Computed values

CaCu$_{2}$SiS$_{4}$ (I-42m, #121) by DFT-r2SCAN => elastic constant (C11) 113 GPa, elastic constant (C12) 71.8 GPa, elastic constant (C13) 61.8 GPa, elastic constant (C33) 58.6 GPa, elastic constant (C44) 29.6 GPa, elastic constant (C66) 11.1 GPa
ordered In$_{0.25}$Ga$_{0.25}$Al$_{0.5}$Cl$_{2}$ (P$\bar{3}$m1, trigonal) by r²SCAN+rVV10 => electron mass (in the ab plane) 0.70 m_e, electron mass (along c) 3.8 m_e
Zr$_{3}$NiRhPtAl$_{3}$ (P-6, #174) by DFT-r2SCAN => volume 16.9 Å³ per atom
Sc$_{4}$Co$_{2}$RuSn (R-3m, #166) by DFT-r2SCAN => mean Bader charge (Sc) 1.46 e, mean Bader charge (Co) -1.05 e, mean Bader charge (Ru) -2.19 e, mean Bader charge (Sn) -1.53 e
Ti$_{3}$GaC (Cmmm, #65) by DFT-r2SCAN => electrons per atom (filled shells, C 2p) 3.4, band centre from the Fermi level (filled shells, C 2p) -3.83 eV
Sc$_{2}$MgMnC (P4/mmm, #123) by DFT-r2SCAN => permittivity at 633 nm (ε1) 2.2, permittivity at 633 nm (ε2) 19
Na3Ce2MnSe6 (C2/m) by r²SCAN+rVV10 => formation energy -1.62 eV per atom
MnPdTeO$_{6}$ (P-31c, #163) by r²SCAN+U => energy above hull 0.0 meV/atom, density 6.09 g/cm³, formation energy with spin-orbit coupling -1.229 eV/atom
Zr2BCl2 (R-3m) by r²SCAN+rVV10 => unscreened plasma energy of free electrons 3.83 eV, least unscreened plasma energy over polarisations 0.40 eV, lowest plasmon 6.19 eV, interband onset 1.12 eV, sunlight absorbed by an opaque piece 62 %, daylight through a 10 nm film 70 %
FePCl$_{8}$ (Pbcm, #57) by r²SCAN+U+rVV10 => volume 27.7 Å³ per atom
Sc$_{2}$Ni$_{3}$Zn$_{4}$ (Fmmm, #69) by DFT-r2SCAN => mean Bader charge (Sc) 1.52 e, mean Bader charge (Ni) -0.64 e, mean Bader charge (Zn) -0.28 e
CrMnPtZn (F-43m, #216) by DFT-r2SCAN => volume 14.2 Å³ per atom
Ta$_{7}$Nb (I4/mmm, #139) by DFT-r2SCAN => elastic constant (C11) 286 GPa, elastic constant (C12) 151 GPa, elastic constant (C13) 161 GPa, elastic constant (C33) 275 GPa, elastic constant (C44) 68.3 GPa, elastic constant (C66) 55.3 GPa
La$_{2}$Ir$_{4}$Sn$_{3}$Sb (P-4m2, #115) by DFT-r2SCAN => nearest neighbours (Ir–Sn) 2.61 Å, nearest neighbours (Ir–Sb) 2.64 Å, nearest neighbours (La–Sn) 3.45 Å
CrPuS$_{3}$ (Pnma, #62) by DFT-r2SCAN => field gradient Vzz (Cr) -2.60 ×10²¹ V/m², field gradient's asymmetry (Cr) 0.65, quadrupole coupling size (Cr) 9.42 MHz, highest NQR line (Cr) 5.03 MHz
Tl$_{2}$AuSbBr$_{6}$ (P1, #1) by r²SCAN+rVV10 => formation energy -0.65 eV per atom
Ba2B6O9(OH)4 (P21) by DFT-r2SCAN => mean Bader charge (Ba) 1.69 e, mean Bader charge (H) 0.61 e, mean Bader charge (B) 2.43 e, mean Bader charge (O) -1.57 e
Cs$_{2}$Mg$_{3}$H$_{8}$ (C2/m, #12) by DFT-r2SCAN => nearest neighbours (Mg–H) 1.92 Å, nearest neighbours (Cs–H) 2.81 Å
Ca3MgU2N6 (C2/m) by DFT-r2SCAN => largest spin moment within a sphere 0.85 μB
Fe$_{2}$Ni$_{3}$Pd$_{4}$ (C2/m, #12) by DFT-r2SCAN => mean Bader basin volume (Fe) 10.9 Å³, mean Bader basin volume (Ni) 11.4 Å³, mean Bader basin volume (Pd) 15.3 Å³
Zr3AsTe3 (P21/m) by r²SCAN+rVV10 => mean Bader basin volume (Zr) 15.3 Å³, mean Bader basin volume (As) 26.2 Å³, mean Bader basin volume (Te) 36.5 Å³
Ba6ZrO8 (Fm-3m) by DFT-r2SCAN => mean electron effective mass 0.73 electron masses
Sc5Ir6Al (Immm) by DFT-r2SCAN => permittivity at 633 nm (ε1) -6.8, permittivity at 633 nm (ε2) 15
potassium fluorochromate (KCrO$_{3}$F) (P1, #1) by DFT-HSE06 => theoretical least direct gap 4.29 eV, theoretical band gap with spin-orbit coupling 4.29 eV